Formula; Space group; Method; Result
InGa4S7; Pmn21; r2SCAN+rVV10; "distance between the nearest gallium and sulfur atoms 2.21 Å; distance between the nearest indium and sulfur atoms 2.60 Å"
Y4AlGe4; C2/m; r2SCAN; "nearest-neighbour spacing d(Ge–Ge) 2.64 Å; distance between the nearest aluminum and germanium atoms 2.69 Å; distance between the nearest yttrium and germanium atoms 2.92 Å"
tetragonal Bi4PdPt; P4/mmm, no. 123; r2SCAN+rVV10; "distance between the nearest platinum and bismuth atoms 2.93 Å; distance between the nearest palladium and bismuth atoms 2.94 Å"
cubic F2Mn; Fm-3m, no. 225; r2SCAN+U; distance between the nearest manganese and fluorine atoms 2.24 Å
MoOSeCl7; P-1; r2SCAN+U+rVV10; "distance between the nearest molybdenum and oxygen atoms 1.65 Å; distance between the nearest selenium and chlorine atoms 2.17 Å; distance between the nearest molybdenum and chlorine atoms 2.32 Å"
tetragonal Br6Cs3In; P42/m, no. 84; r2SCAN+rVV10; "distance between the nearest indium and bromine atoms 2.67 Å; distance between the nearest cesium and bromine atoms 3.59 Å"
monoclinic F4KRh; C2/c, no. 15; r2SCAN; "distance between the nearest rhodium and fluorine atoms 1.96 Å; distance between the nearest potassium and fluorine atoms 2.60 Å"
tetragonal Ge4La2Rh3Ru; P-4m2, no. 115; r2SCAN; "distance between the nearest rhodium and germanium atoms 2.44 Å; distance between the nearest ruthenium and germanium atoms 2.44 Å; distance between the nearest lanthanum and germanium atoms 3.28 Å"
rhombohedral La3Na3PaS8; R-3m, no. 166; r2SCAN+rVV10; "distance between the nearest protactinium and sulfur atoms 2.74 Å; distance between the nearest lanthanum and sulfur atoms 2.88 Å; distance between the nearest sodium and sulfur atoms 2.95 Å"
Cs8Sb2Te; Immm; r2SCAN+rVV10; "distance between the nearest cesium and tellurium atoms 3.78 Å; distance between the nearest cesium and antimony atoms 3.85 Å; nearest-neighbour spacing d(Cs–Cs) 3.87 Å"
monoclinic AlMnO6Te; C2/c, no. 15; r2SCAN+U; "distance between the nearest aluminum and oxygen atoms 1.85 Å; distance between the nearest tellurium and oxygen atoms 1.89 Å; distance between the nearest manganese and oxygen atoms 1.97 Å"
Hf2Au; I4/mmm; r2SCAN; distance between the nearest hafnium and gold atoms 2.97 Å
monoclinic C14H8AsF8N3S; C2/c, no. 15; r2SCAN+rVV10; "distance between the nearest carbon and hydrogen atoms 1.08 Å; distance between the nearest carbon and nitrogen atoms 1.33 Å; distance between the nearest carbon and fluorine atoms 1.34 Å; nearest-neighbour spacing d(C–C) 1.38 Å; distance between the nearest nitrogen and sulfur atoms 1.55 Å; distance between the nearest arsenic and fluorine atoms 1.73 Å"
tetragonal Ca2GaRh3Si4; P-4m2, no. 115; r2SCAN; "distance between the nearest rhodium and silicon atoms 2.39 Å; distance between the nearest gallium and silicon atoms 2.49 Å; distance between the nearest calcium and silicon atoms 3.09 Å"
VCoAl; Cmcm; r2SCAN; "distance between the nearest cobalt and aluminum atoms 2.46 Å; nearest-neighbour spacing d(V–V) 2.47 Å"
monoclinic CuO8P2Pb2; C2/m, no. 12; r2SCAN+U; "distance between the nearest phosphorus and oxygen atoms 1.53 Å; distance between the nearest copper and oxygen atoms 1.93 Å; distance between the nearest lead and oxygen atoms 2.47 Å"
hexagonal GaMg3Pd2Y3; P-62m, no. 189; r2SCAN; "distance between the nearest magnesium and gallium atoms 2.76 Å; distance between the nearest magnesium and palladium atoms 2.86 Å; distance between the nearest yttrium and palladium atoms 3.04 Å"
trigonal C2HfS2Ti3; P3m1, no. 156; r2SCAN; "distance between the nearest titanium and carbon atoms 2.17 Å; distance between the nearest hafnium and carbon atoms 2.25 Å; distance between the nearest titanium and sulfur atoms 2.52 Å"
orthorhombic Ga4Pd2Y5; Pbam, no. 55; r2SCAN; "distance between the nearest palladium and gallium atoms 2.70 Å; distance between the nearest yttrium and palladium atoms 2.82 Å; distance between the nearest yttrium and gallium atoms 3.09 Å"
orthorhombic BaGa3Mg2; Cmcm, no. 63; r2SCAN; "nearest-neighbour spacing d(Ga–Ga) 2.53 Å; distance between the nearest magnesium and gallium atoms 2.77 Å; distance between the nearest barium and gallium atoms 3.33 Å"
triclinic Cr2F12K; P-1, no. 2; r2SCAN+U+rVV10; "distance between the nearest chromium and fluorine atoms 1.71 Å; distance between the nearest potassium and fluorine atoms 2.78 Å"
trigonal Ag2InMg2Sr; P-3m1, no. 164; r2SCAN; "distance between the nearest magnesium and silver atoms 2.80 Å; distance between the nearest magnesium and indium atoms 3.05 Å; distance between the nearest strontium and silver atoms 3.43 Å"
orthorhombic BaCuZn2; Cmcm, no. 63; r2SCAN; "distance between the nearest copper and zinc atoms 2.51 Å; distance between the nearest barium and copper atoms 3.16 Å"
hexagonal Ga6Rh4Sr; P-6m2, no. 187; r2SCAN; "distance between the nearest rhodium and gallium atoms 2.55 Å; distance between the nearest strontium and gallium atoms 3.18 Å"